Computed values

crystal	space group	case	functional	remark	result
AgAlSiTe4	I-4	-	HSE06	-	C44 25.37 GPa; Poisson's ratio (Voigt–Reuss–Hill average) 0.236; longitudinal sound velocity vl (polycrystalline) 3.183 km/s; shear sound speed (polycrystalline) 1.872 km/s; θD from the mean sound velocity 196.7 K
D1a MoNi4	-	(100) facet, 5.7 Å thin film	PBEsol	-	work function φ 4.94 eV
Mg2Pb3S4Se	C2/m	neutral magnesium on the lead site (next to 3 S and 3 Se), supercell of 30 atoms	r2SCAN	-	average outward displacement of the defect's nearest neighbors -0.222 angstrom; largest displacement magnitude among host-lattice atoms 0.240 angstrom
CoPt3Ni2Si6	P4mm	iron incorporated on the nickel sublattice (site 1 of 2), 1 out of 8	r2SCAN	-	energy of substitution 0.64 eV
Au3Al3SeS5	Cm	-	r2SCAN	doubtful	electron effective mass 0.32 m_e
zircon-type dysprosium arsenate	-	-	PBEsol	-	total magnetic moment per atom 0.83 μB per atom
ordered CdS0.25Se0.75	Pm	neutral selenium monovacancy (site 6 of 6), supercell of 32 atoms	TPSS	-	theoretical largest energy gap near the Fermi level 1.255 eV; theoretical HOMO-LUMO energy gap ΔEHL 1.255 eV
ordered YSi1.5Ge1.5	C2/m	-	r2SCAN+SOC	-	theoretical band gap 0.00 eV
Rh2Co4Pt	R3m	(11-20) surface, 6.5 Å film	PET-OMat-S (machine-learned potential)	-	surface formation energy 2.27 J/m2
Ba2OsInO6	Fm-3m	Na substituting for Ba, 1 in 6	GAM	not the ground state	net spin magnetisation per cell 7.999 μ_B; largest single-site spin moment (m_max) 1.866 μ_B
TiMo5Al2	P-4m2	-	PBEsol	-	DOS within ~0.4 eV of EF 0.641 states/eV per atom
stannite Ag2CdGeSe4	I-42m	mercury incorporated on the silver sublattice, 1 out of 8	rev-vdW-DF2	-	theoretical HOMO-LUMO energy gap ΔEHL 0.000 eV
LaCuGa	P31m	neutral hydrogen interstitial defect, 27-atom cell, μi = μi(pure element)	PBEsol	-	E_f -0.41 eV
SrRhSn	P4/nmm	-	r2SCAN	-	volume 25.8 Å^3/atom
Ti5Nb3CN7	Cm	zirconium incorporated on the titanium sublattice (site 3 of 4), 1 out of 10	r2SCAN+SOC	-	DOS within ~0.4 eV of EF 0.382 states/eV per atom
CoCu2Al4	C2/m	(100) surface, 12.5 Å film	HSE06	-	DOS within ~0.2 eV of EF 0.339 states/eV per atom
LiTaO2	P6_3/mmc	(11-20) facet, 4.3 Å thin film	r2SCAN	-	surface formation energy 2.39 J/m2
TiRhAs	P31m	manganese incorporated on the titanium sublattice, 1 out of 9	PBEsol	-	DOS within ~0.4 eV of EF 0.744 states/eV per atom; spin polarization near the Fermi level 2.82 %; net spin magnetisation per cell 3.041 μ_B; largest single-site spin moment (m_max) 3.467 μ_B
Sb6S4Te5	C2/m	-	rev-vdW-DF2	-	electron effective mass 0.19 m_e
AlAsO4 (aluminium arsenate)	Cmmm	-	vdW-DF3-opt1	-	electron effective mass 0.27 m_e
Pb4S3Te	Amm2	neutral Te vacancy, 32-atom cell, from the pure elements	PET-OMat-S (machine-learned potential)	-	E_f 1.91 eV
CdI2-type hafnium ditelluride	-	zirconium incorporated on the hafnium sublattice, 1 out of 9	HSE06+D3(BJ)	-	energy of substitution -0.19 eV
CaYIn6	P4/mmm	hafnium incorporated on the yttrium sublattice, 1 out of 4	SCAN+rVV10	-	DOS within ~0.4 eV of EF 0.427 states/eV per atom
WCr5	C2/m	(110) facet, 11.0 Å thin film	r2SCAN+rVV10	-	surface formation energy 4.09 J/m2